First-principles data

## AgAsGa2Te2 in I-4m2, #119
DFT-r2SCAN results
calculated band-gap energy: 0.2 eV

## iridium palladium silicide IrPdSi2 in Pmc21, #26
PET-OMat-S (machine-learned potential) results
average volume per atom: 15 Å³ per atom

## intermetallic Zr3Co in Cmcm, #63
DFT-HSE06 results
electronic DOS in a window of about ±0.2 eV centered on the Fermi energy: 0.876 states/eV per atom

## cadmium zinc telluride Cd3Zn2Te5 in R3m, #160, +1.5% strain applied along the [11-20] axis
DFT-HSE06 results
remark: without LO-TO splitting
highest Γ-point phonon frequency: 185 cm^-1

## GeO4Ti in Pmc21, #26
SCAN results
calculated minimum direct band gap: 3.432 eV

## AgCdCuSe4Sn in I-4, #82
DFT-r2SCAN results
remark: doubtful
directionally averaged lattice thermal conductivity κL at 300 K: 1.763 W/(m·K)
lattice contribution to the thermal conductivity normal to the c axis at 300 K: 1.864 W/(m·K)
c-axis component of the lattice thermal conductivity tensor at 300 K: 1.562 W/(m·K)
average κL at 300 K (isotopically pure): 1.770 W/(m·K)

## rubidium lithium zirconium telluride Rb2Li2ZrTe4 in C222, #21
TASK results
remark: doubtful
electron band mass: 1.55 m₀

## rubidium lithium palladium fluoride RbLiPdF6 in P312, #149
DD-RSH-CAM results
calculated band-gap energy: 9.3 eV

## F3HLu4O4 in Pm, #6
DFT-r2SCAN results
remark: doubtful
electron band mass: 1.39 m₀

## VWAgPt in Pmmm
PET-OMat-S (machine-learned potential) results
incompressibility: 210 GPa

## intermetallic Mn2CoZn in P4mm, #99, +1.5% biaxial strain parallel to (100), zero out-of-plane strain
DFT-r2SCAN results
min. optical phonon freq. at Γ (imag. as negative): 149.6 cm^-1

## calcium tin telluride CaSn2Te3 in P-3m1, #164
DFT-r2SCAN results
average volume per atom: 33 Å³ per atom

## titanium vanadium carbide TiV2C2 in R-3m, #166
DFT-HSE06 results
average volume per atom: 10 Å³ per atom

## Cd2S3SeZn2 in Cmm2, #35, +2.4% strain applied along the [010] axis
WC results
average volume per atom: 23 Å³ per atom

## intermetallic ScAuAg in I4mm, #107, -1% strain applied along the [110] axis
DFT-PBEsol results
electronic DOS in a window of about ±0.2 eV centered on the Fermi energy: 0.364 states/eV per atom
mean Fermi velocity ⟨vF⟩: 5.467 10⁵ m/s
strain energy: 1.134 meV atom⁻¹
uniaxial stress (+ tensile, − compressive): -1.976 GPa

## intermetallic Y2RhAuAl4 in Amm2, #38
PET-OMAD-S (machine-learned potential) results
polycrystalline shear modulus in the Voigt-Reuss-Hill approximation: 50.21 GPa
VRH Young's modulus: 128.0 GPa
Hill-averaged Poisson ratio: 0.274
polycrystalline longitudinal sound velocity: 4.976 km/s
transverse wave speed cT in a polycrystalline solid: 2.775 km/s
θD^el: 346.9 K

## H2HfSe in R-3m, #166, under biaxial strain of -1% in the (0001) plane
DD-r2SCANH results
calculated minimum direct band gap: 1.716 eV

## zirconium tantalum silicide ZrTaSi in P4/nmm, #129
DFT-r2SCAN results
average volume per atom: 18 Å³ per atom

## Ga4P2AsSb in P3m1
PET-OMat-S (machine-learned potential) results
average volume per atom: 24 Å³ per atom

## Mg5S4Te in I-4m2, +2% biaxial strain in the (001) plane, other dimensions held
DFT-r2SCAN results
remark: without LO-TO splitting
highest Γ-point phonon frequency: 371 cm^-1

## GePd4Si in P4/mmm, #123
HISS results
electronic DOS in a window of about ±0.2 eV centered on the Fermi energy: 0.217 states/eV per atom

## lutetium copper oxide LuCuO2 in R-3m, #166
DFT-PBEsol results
incompressibility: 134 GPa

## zirconium titanium tantalum silicide ZrTi3Ta4Si4 in I4mm, #107
optB88-vdW results
remark: doubtful: it includes the strain energy of another functional's geometry
alloy formation enthalpy from the P4/nmm parent compounds ZrTaSi and TiTaSi: 12.79 meV atom⁻¹

## gallium aluminum arsenide Ga5Al3As8 in Amm2, #38
DFT-HSE06 results
average volume per atom: 23 Å³ per atom